Calculated properties

D022 Ni3Ta (I4/mmm, No. 139) by DFT (r2SCAN) -> E_f -0.34 eV/atom
orthorhombic Nb2LiO5 (Cmcm, No. 63) by DFT (r2SCAN) -> E_f -2.75 eV/atom
rhombohedral NiFe3Si (R3m, No. 160) by DFT (r2SCAN) -> E_f -0.24 eV/atom
orthorhombic Pd2S3 (Pmmn, No. 59) by rev-vdW-DF2 -> E_f -0.25 eV/atom
cubic Ta3HfC4 (Pm-3m, No. 221) by DFT (r2SCAN) -> E_f -0.80 eV/atom
monoclinic CdCu2SiSeS3 (Cm, No. 8) by DFT (r2SCAN) -> E_f -0.59 eV/atom
tetragonal BeCd3Te4 (I-42m, No. 121) by r²SCAN+rVV10 -> E_f -0.49 eV/atom
MgV3O8 (C2/m) by r²SCAN+U -> E_f -2.50 eV/atom
monoclinic SnHgCu2Te3Se (Cm, No. 8) by HSEsol -> E_f -0.28 eV/atom
monoclinic Sn4Ni2Co (C2/m, No. 12) by DFT (r2SCAN) -> E_f -0.07 eV/atom
rhombohedral AgTlO2 (R-3m, No. 166) by DFT (r2SCAN) -> E_f -0.55 eV/atom
AgInTeSe (I212121) by r²SCAN+rVV10 -> E_f -0.40 eV/atom
tetragonal Ca2Sr2Sb2O (I4/mmm, No. 139) by r²SCAN+rVV10 -> E_f -1.92 eV/atom
orthorhombic Mn3YCa2O9 (Pnma, No. 62) by r²SCAN+U -> E_f -2.73 eV/atom
monoclinic BaB2S4 (Cc, No. 9) by r²SCAN+rVV10 -> E_f -1.17 eV/atom
Ruddlesden-Popper Fe2La2BaO7 by DFT (r2SCAN) -> E_f -2.83 eV/atom
orthorhombic Ga3Sr6O (Cmc2_1, No. 36) by DFT (r2SCAN) -> E_f -0.79 eV/atom
monoclinic Pb3Na2S4 (C2/m, No. 12) by r²SCAN+rVV10 -> E_f -0.84 eV/atom
tetragonal CrTa2B2 (P4/mbm, No. 127) by DFT (r2SCAN) -> E_f -0.73 eV/atom
stibnite Sb2S3 (Pnma, No. 62) by r²SCAN+rVV10 -> E_f -0.32 eV/atom [measured: formation enthalpy -36 kcal/mol, or -0.312 eV/atom (298 K)]
V2GaN (P63/mmc) by DFT (r2SCAN) -> E_f -0.86 eV/atom
Li2Cd2O3 (R-3m) by DFT (r2SCAN) -> E_f -1.57 eV/atom
Ba2CrO4 (P21/c) by DFT (r2SCAN) -> E_f -2.79 eV/atom
tetragonal RhTi (P4/mmm, No. 123) by DFT (r2SCAN) -> E_f -0.79 eV/atom [measured: RhTi (phase not stated): formation enthalpy -143 kJ/mol (calorimetry at 1400 K, high-temperature mixing calorimetry)]
tetragonal Mn2CuO4 (I4_1/amd, No. 141) by DFT (r2SCAN) -> E_f -1.71 eV/atom
tetragonal FeNb4P (I422, No. 97) by DFT (r2SCAN) -> E_f -0.49 eV/atom
tetragonal YKC8O8 (P4/mcc, No. 124) by DFT (r2SCAN) -> E_f -1.18 eV/atom
LaNbSi (P4/nmm), no spin by DFT (r2SCAN) -> E_f -0.59 eV/atom
orthorhombic CaCl2 (Pnnm, No. 58) by DFT (r2SCAN) -> E_f -2.74 eV/atom [measured: formation enthalpy -2.747 eV/atom (298.15 K)]
cubic FeN (F-43m, No. 216) by DFT (r2SCAN) -> E_f -0.15 eV/atom
monoclinic Rh2BaGe2 (P2_1/c, No. 14) by DFT (r2SCAN) -> E_f -0.81 eV/atom
monoclinic CaGe4O9 (C2, No. 5) by DFT (r2SCAN) -> E_f -1.84 eV/atom